Computed values

Crystal & Symmetry & System & Method & Remark & Result \\
\hline
Co3NiO8 & R-3m & - & LDA & doubtful: it includes the strain energy of another functional's geometry & formation enthalpy -1.2 eV/atom \\
Sr2AgGa & Amm2 & Ba substituting for Sr (Ba_Sr) (next to 4 Ag and 3 Ga), 1 in every 12 substituted & HSE & doubtful: it includes the strain energy of another functional's geometry & substitutional energy 0.1 eV \\
hexagonal MnCoGe & - & Fe substituting for Mn (Fe_Mn), x_Fe = 8.33% & GGA-PBEsol & - & density of states within about 0.4 eV of the Fermi energy 0.806 states/eV per atom; spin polarization near the Fermi level -15.17 %; net spin magnetisation per cell 34.05 μB; largest single-site spin moment (m_max) 2.654 μB \\
Ni7Au2 & P-31m & Fe substituting for Ni (Fe_Ni) (next to 6 Au and 6 Ni), 1 in every 21 substituted & HSE & - & density of states within about 0.4 eV of the Fermi energy 0.276 states/eV per atom; spin polarization near the Fermi level -39.00 %; net spin magnetisation per cell 20.96 μB; largest single-site spin moment (m_max) 3.533 μB \\